Computed values

Calculations on Fe6Ru (C2/m) (+3% axial strain in the [010] direction) with DFT-PBEsol yield a net magnetic moment μ of 2.05 μB/atom.